When Mo3 Se8 Ta1 in P-6m2, no. 187 is calculated with GFN1-xTB (tight binding) (remark: doubtful: it relaxed to a cell whose proportions differ from the given one's by over 8%), the N(E) within ~0.4 eV of EF is 0.334 states/eV per atom.
We ran GGA-PBEsol on a Sb substitutional on Co (Sb(Co)) in epsilon-Co3N (1 in 18) and found that its N(E) within ~0.4 eV of EF is 1.180 states/eV per atom, its spin polarization near the Fermi level is -34.46 %, its total spin moment ms of the cell is 10.16 Bohr magnetons and its largest local magnetic moment (spin contribution) is 0.940 Bohr magnetons.
When a Ga1 Mg1 Zn1(11-20) slab in P-6m2, no. 187 (13.0 Å film) is calculated with GGA-PBEsol, the vacuum work function is 4.20 eV.
When Hg substituting for Al (site 1 of 2) in GaAl3As4 in I-42m (1 in 12) is calculated with LAK (remark: doubtful: it includes the strain energy of another functional's geometry), the substitutional energy is 2.66 eV.